Calculated properties

compound & symmetry & functional & remark & direction-averaged hole mass mh (harmonic mean) [m_0] \\
\hline
ZnSnO₂ & #99 & vdW-DF-cx & doubtful & 1.093 \\